Simulation summary

When $\mathrm{Sb_{N}}$ in beta-Si$_{3}$N$_{4}$ (charge -1, spin 1/2, on the N site with 3 Si at a mean 1.74 Å, about Cs symmetry, nucleus: N with 3 Si at 1.71 to 1.73 Å, 4.51 Å from the atom with the most spin, mean of 2 alike) is calculated with HSE (remark: this charge is never the stable one), the site-projected net spin of p character (PAW sphere) is 0.003 electrons.
We ran r2SCAN + transition-state theory with r2SCAN vibrations on the Si adatom on Si/Ti-terminated C54 TiSi2(100) (ideal cut, with a the shortest axis and c the longest) (remark: this method missed its lab check on pure metals' adatoms; a lower path may exist; this ideal face wouldn't be stable in equilibrium; the path runs obliquely to this direction) and found that its log10[D$_{d}$ (cm²/s)] along [0$\bar{1}$1] at T = 300 °C is -12.8.
When the (3 2 $\bar{1}$) free surface of AlRu in No. 221 (unreconstructed (110) vicinal) is calculated with RPBE on rescaled PBEsol geometries (remark: not checked against measurements), the vacuum work function is 4.47 eV.
We ran transition-state theory on ωB97M-V//r2SCAN+rVV10 with a CCSD(T) cluster correction on the reaction O-SiHCl2* + H2O → O-SiHCl(OH)* + HCl (co-reactant's ligand exchange; following O-H* + SiHCl3 → O-SiHCl2* + HCl; the grafted Si is bonded to one O of the surface) on amorphous SiO2 with 4.1 OH per nm² (1.45 nm² cell) (remark: r2SCAN+rVV10 missed its lab check on barriers; one patch of a glass that a learned potential made) and found that its lg(k/s⁻¹), adsorbed state → TS, at 300 °C is 5.3 and its lg(k/s⁻¹), adsorbed state → TS, at 400 °C is 6.2.
When a Zn atom (with a share of the trapped electrons; neighbours O at 1.99, 1.99 and 2.19 Å; nearest metal In at 2.55 Å; 1.61 Å from the defect) at an O vacancy holding one H (charge -1; as H on metal; the missing O was bonded to 3 In and 1 Zn; nearest metals Zn at 1.6 Å, In at 1.9 Å, In at 2.4 Å, In at 2.4 Å and Ga at 3.5 Å) in amorphous form of InGaZnO$_{4}$ is calculated with r²SCAN (remark: not checked against measurements; a learned potential made the glass; metals trap two of the electrons, and in HSE06 such forms are almost never as stable as charge +1; without the cell's charged background, about 0.2 eV higher per unit of positive charge; with the core hole its sign may differ), the initial-state Zn 1s binding energy relative to the average for zinc in the defect-free film is 0.85 eV and the initial-state Zn 1s core-level binding energy shift relative to the same atom in the defect-free structure is 0.39 eV.
When TaP in No. 109 is calculated with r²SCAN (remark: not checked against measurements), the area-normalised bulk conductance in the ballistic limit ([110] direction, 300 K) is 0.0540 ×10¹⁵ S/m².
When the dipolar dissociation (DD) channel e⁻ + ZrClI → I⁻ + [ZrCl]⁺ + e⁻ (gas phase) is calculated with r2SCAN-D4//ωB97X-D3(BJ) (remark: not checked against measurements), the 0 K thermochemical threshold energy is 7.49 eV.
We ran ωB97M-V//r2SCAN+rVV10 on the etch reaction NiCl2(s) + 2 CH3CN(g) → NiCl2(CH3CN)2(g) of bulk solid NiCl$_{2}$ in R-3m (remark: only r2SCAN+rVV10 has a lab check's verdict; another spin state is close in energy) and found that its energy change of the overall reaction per etched atom is 1.05 eV.
We ran HSE06-D3(BJ)//r2SCAN+rVV10 on the etch step (*Si)2(*SiH)SiH + HCl(g) → (*Si)2SiHCl + *SiH2 (HCl breaking the Si-Si dimer bond; doped with P; P in place of a subsurface Si, two bonds from the site) on dimerized Si(100)-(2×1) with one terminal Si-H bond per dimer atom (periodic slab with a lateral area of 1.18 nm²) (remark: not checked against measurements; a state is metallic, and so sensitive to the k-mesh; for very heavy doping, and the dopant's effect is uncertain by about 0.1 eV; its electronic state is in doubt) and found that its energy change on forming the product from the separated reactants is -0.75 eV.
When interstitial N in Pd in Fm-3m (under 1 bar each of NH3 and H2, if no compound forms) is calculated with r²SCAN (remark: this method missed its lab check on heats of solution; run without spin, though r2SCAN would give the crystal moments), the log₁₀ c$_{eq}$ (dissolved N atoms per host atom, T = 100 °C) is -24.8, the log₁₀ c$_{eq}$ (dissolved N atoms per host atom, T = 400 °C) is -13.0 and the log₁₀ c$_{eq}$ (dissolved N atoms per host atom, T = 800 °C) is -7.3.
We ran RPBE//r2SCAN+rVV10 on a rearranged form of bare monoclinic HfO2(001), after adsorbing 17.1 HF per nm² (1.05 nm² cell) (remark: a rebuilt layer, which a real surface needn't reach) and found that its ΔV$_{vac}$ relative to the unmodified surface, referenced to the bulk-like potential in the slab interior is -1.01 eV.
We ran r2SCAN+rVV10 on a heterobilayer with MoSe$_{2}$ on top of polar CuBiP$_{2}$Se$_{6}$ (2×2 on 1×1 unit cells, mismatch taken up by the polar layer, its dipole directed away from MoSe$_{2}$, which is on the side opposite the Cu atoms) (remark: not checked against measurements) and found that its valence band offset (MoSe$_{2}$ VBM minus polar-layer VBM) is 0.491 eV, its valence band edge E$_{v}$ of MoSe$_{2}$ referenced to the vacuum level beneath the polar layer is -5.264 eV, its conduction band offset ΔE$_{c}$ (MoSe$_{2}$ minus polar layer) is 0.383 eV and its conduction-band minimum (CBM) energy of MoSe$_{2}$, with the vacuum level below the polar layer set to zero is -3.685 eV.
When subsurface interstitial N under the Si-terminated NiSi2(111) surface (2.0 N atoms/nm², most stable site up to 2.58 Å deep) is calculated with r2SCAN+rVV10 on rescaled rev-vdW-DF2 geometries (remark: the same calculation in rev-vdW-DF2 missed its lab check on pure metals; a whole plane shifted sideways, so it may depend on the slab's size), the absorption energy of N relative to NH$_{3}$(g) − 3/2 H$_{2}$(g) (negative = exothermic) is 2.23 eV and the relative energy vs. surface N is 0.59 eV.
When the gas-phase reaction NbHF4 → NbF4 + H is calculated with ωB97M(2)//PBE0-D3(BJ) (remark: not checked against measurements), the bond-breaking enthalpy at 298 K is 230.7 kJ mol⁻¹.
When the gas-phase dissociation Pt(PMe3) → Pt + PMe3 is calculated with PBE0-D3(BJ)//ωB97X-D3(BJ) (remark: not checked against measurements; includes a large, rough spin-orbit shift; a ground state's spin is unsure), the bond dissociation energy (BDE) at 0 K is 3.20 eV.
When an O atom (bonded to 3 In; 3.04 Å from the defect) at interstitial H (charge -1; as H on metal; nearest metals Ga at 1.8 Å, In at 2.0 Å, Zn at 2.5 Å, In at 3.1 Å and Ga at 3.2 Å) in a-InGaZnO (In:Ga:Zn = 2:1:1) is calculated with r²SCAN (remark: such values missed their lab check; a learned potential made the glass; usually not the lowest form at this charge), the oxygen-17 quadrupolar coupling C_Q is 5.31 MHz and the η (EFG) is 0.41.